With GGA-PBE, we obtain for a 2D form of MoSe2 (untwisted bilayer, Se facing a hollow of the other layer) a theoretical lowest direct bandgap of 1.458 eV.